Compound  Symmetry  Theory  Heat of formation [eV atom⁻¹]
Cr2CoNi2Be20Al5  I-4m2  r2SCAN  -0.2
Ba3 Ca2 O5  Cm, no. 8  r2SCAN  -2.9